Calculated properties

r2SCAN+rVV10 run on InBr (Cmcm) finished: hole effective mass in the heaviest direction = 1.01 mₑ, energy separation to the next band at the valence band maximum = 1.68 eV, smallest vertical gap to the next band up among states near the conduction band edge = 1.27 eV, minimum energy spacing between the highest and second-highest valence bands near the band edge = 1.46 eV, average effective mass of the heavier carrier = 0.30 mₑ